| Crystal | Space group | Case | Functional | Result | measured |
|---|---|---|---|---|---|
| cubic NaBaScWO<sub>6</sub> | F-43m | - | GGA-PBEsol | theoretical lowest direct band-gap energy E<sub>dir</sub> 2.280 eV | - |
| GaB4As4Sb | Imm2 | on the lattice of GaB4P4Sb | HISS | theoretical lowest direct band-gap energy E<sub>dir</sub> 0.704 eV | - |
| Cd2HgZnTe4 | P3m1 | +4.5% shear strain between [0001] and [11-20] | HSE06 hybrid DFT | theoretical lowest direct band-gap energy E<sub>dir</sub> 0.957 eV; strain energy 2.947 meV atom⁻¹; shear stress τ 0.620 GPa | - |
| wurtzite beryllium telluride | - | at 2 GPa | HSE06 hybrid DFT | theoretical lowest direct band-gap energy E<sub>dir</sub> 3.646 eV | BeTe (F-43m) at ambient pressure: smallest direct gap 4.2 eV |